First-principles data

Compound  System  Method  Remark  Result
parallel-stacked bilayer ZnCl2 of CdI2 type with AbC–AbC layer sequence  sites lettered from the bottom, anions in capitals  rev-vdW-DF2  not checked against measurements  VBM relative to the vacuum level above -7.944 eV; conduction band edge with respect to the vacuum level above the slab -3.682 eV
a CuInP2S6-type monolayer of CuSbP2S6  relaxed from a polar start, dipole pointing up  PBEsol with spin-orbit coupling  not checked against measurements; another form is lower than the polar one  valence band edge relative to the vacuum level above the top surface (at 0.53 of the distance from Γ to M) -5.589 eV; E_CBM(K) − E_vac (top side) -3.988 eV
5-layer MoSe2 film with stacking AbA BcB CaC BcB CaC, lettered from the bottom  sites lettered from the bottom, anions in capitals  r2SCAN+rVV10  not checked against measurements  zone-center VBM energy with the top-side vacuum level set to zero -5.253 eV; contribution of layer 1 from the bottom to the valence band maximum 3 %; contribution of layer 2 from the bottom to the valence band maximum 21 %; contribution of layer 3 from the bottom to the valence band maximum 42 %; contribution of layer 4 from the bottom to the valence band maximum 27 %; contribution of layer 5 from the bottom to the valence band maximum 6 %
antiparallel bilayer of MoGe2N4 in AbBcBbA BaAcAaB stacking  sites lettered from the bottom, anions in capitals  rev-vdW-DF2 with spin-orbit coupling  not checked against measurements  E_VBM relative to the top-surface vacuum level, at k = Γ + 0.06(K − Γ) -5.655 eV; contribution of layer 1 from the bottom to the valence band maximum 50 %; contribution of layer 2 from the bottom to the valence band maximum 50 %; E_CBM(K) − E_vac (top side) -4.752 eV; CBM weight on layer 1 from the bottom 50 %; CBM weight on layer 2 from the bottom 50 %
bilayer of SnSSe (S-Sn-Se from the bottom) in AbC BcA stacking  sites lettered from the bottom, anions in capitals  optB86b-vdW  not checked against measurements  VBM relative to the vacuum level above -5.859 eV; conduction band edge with respect to the vacuum level above the slab -5.383 eV
antiparallel bilayer of H-WTe2 on SnS2 in AbC AcA stacking  sites lettered from the bottom, anions in capitals, strained to a common lattice  HSE06 on r2SCAN+rVV10 geometries  not checked against measurements  K-point valence band edge referenced to the upper vacuum level -5.074 eV; contribution of layer 1 from the bottom to the valence band maximum 1 %; contribution of layer 2 from the bottom to the valence band maximum 99 %; M-valley conduction band edge E_c relative to the vacuum level on the upper side -4.675 eV; CBM weight on layer 1 from the bottom 95 %; CBM weight on layer 2 from the bottom 5 %
single-layer PtS2 stacked on polar single-layer CuGaP2Se6  √3×√3 on 1×1 cells, rotated by 30°, the polar layer strained to fit, the polar layer's dipole towards PtS2, which lies on its side with the Cu  r2SCAN+rVV10  not checked against measurements; the polarity is only the starting one, as the polar layer doesn't keep both  valence band top relative to E_vac on the upper side, at the folded-zone K point of the supercell -5.410 eV; contribution of layer 1 from the bottom to the valence band maximum 99 %; contribution of layer 2 from the bottom to the valence band maximum 1 %; conduction band minimum relative to the vacuum above (at 0.72 of the way from Γ to K in the supercell's folded zone) -4.632 eV; CBM weight on layer 1 from the bottom 5 %; CBM weight on layer 2 from the bottom 95 %
bilayer of BiTeCl (Cl-Bi-Te from the bottom) on BiTeCl (Te-Bi-Cl from the bottom) in AbC BcA stacking  sites lettered from the bottom, anions in capitals  rev-vdW-DF2  not checked against measurements  VBM relative to the vacuum level above -5.997 eV
bilayer of H-MoSTe (S-Mo-Te from the bottom) on H-MoSTe (Te-Mo-S from the bottom) in AbA BcB stacking  sites lettered from the bottom, anions in capitals  rev-vdW-DF2 with spin-orbit coupling  not checked against measurements  zone-center VBM energy with the top-side vacuum level set to zero -3.882 eV; contribution of layer 1 from the bottom to the valence band maximum 47 %; contribution of layer 2 from the bottom to the valence band maximum 53 %; conduction-band minimum (CBM) located 0.56 of the way from Γ to K, measured from the upper-surface vacuum level -3.657 eV; CBM weight on layer 1 from the bottom 78 %; CBM weight on layer 2 from the bottom 22 %
heterobilayer of ZrSSe over SnS2, stacked AbC BaC, with atomic planes Se, Zr, S from the bottom up in the upper layer  sites lettered from the bottom, anions in capitals, strained to a common lattice  r2SCAN+rVV10  not checked against measurements  zone-center VBM energy with the top-side vacuum level set to zero -6.143 eV; contribution of layer 1 from the bottom to the valence band maximum 0.00 %; contribution of layer 2 from the bottom to the valence band maximum 100 %; M-valley conduction band edge E_c relative to the vacuum level on the upper side -5.246 eV; CBM weight on layer 1 from the bottom 94 %; CBM weight on layer 2 from the bottom 6 %
1L TaOClBr (NbOI2 prototype) with alternating Cl and Br bridges and Cl-bridged metal dimers  relaxed from a polar start  HSE06 on r2SCAN+rVV10 geometries  not checked against measurements; it has no polar well; another form is lower than the polar one  valence band maximum relative to the vacuum above (at 0.33 of the way from X to S) -6.347 eV; E_CBM(Y) − E_vac (top side) -4.475 eV
heterobilayer of HfSSe over HfSe2, stacked AbC BaC, with atomic planes Se, Hf, S from the bottom up in the upper layer  sites lettered from the bottom, anions in capitals, strained to a common lattice  rev-vdW-DF2 with spin-orbit coupling  not checked against measurements  zone-center VBM energy with the top-side vacuum level set to zero -5.442 eV; contribution of layer 1 from the bottom to the valence band maximum 99 %; contribution of layer 2 from the bottom to the valence band maximum 1 %; M-valley conduction band edge E_c relative to the vacuum level on the upper side -5.251 eV; CBM weight on layer 1 from the bottom 96 %; CBM weight on layer 2 from the bottom 4 %
bilayer of α-In2Se3-type Ga2Te3 (fourfold side down) on α-In2Se3-type Ga2Te3 (fourfold side up) in AcBbA CbBaC stacking  sites lettered from the bottom, anions in capitals  r2SCAN+rVV10  not checked against measurements; a layer's own planes slip at some shifts, so it may keep its form only by symmetry  valence band edge relative to the vacuum level above the top surface (at 0.30 of the distance from Γ to M) -5.372 eV; contribution of layer 1 from the bottom to the valence band maximum 50 %; contribution of layer 2 from the bottom to the valence band maximum 50 %; M-valley conduction band edge E_c relative to the vacuum level on the upper side -5.045 eV; CBM weight on layer 1 from the bottom 50 %; CBM weight on layer 2 from the bottom 50 %
bilayer of one GaSe-type InS layer on one polar α-In2Se3-type In2S3 layer  1×1 on 1×1 cells, the polar layer strained to fit, the polar layer's dipole towards GaSe-type InS, which lies on its fourfold side  rev-vdW-DF2  not checked against measurements  VBM relative to the vacuum level above -5.756 eV; conduction band edge with respect to the vacuum level above the slab -4.966 eV
SnSe2 monolayer supported on a polar α-In2Se3-like Al2Se3 monolayer  1×1 on 1×1 cells, the polar layer strained to fit, the polar layer's dipole towards SnSe2, which lies on its fourfold side  optB86b-vdW  not checked against measurements; rough, as the gap is nearly or fully closed  VBM relative to the vacuum level above -5.383 eV; conduction band edge with respect to the vacuum level above the slab -5.380 eV
a bilayer of ZrSSe (S-Zr-Se from the bottom) on ZrS2 in AbC BaC stacking  sites lettered from the bottom, anions in capitals, strained to a common lattice  rev-vdW-DF2  not checked against measurements  VBM relative to the vacuum level above -5.953 eV; conduction band edge with respect to the vacuum level above the slab -5.504 eV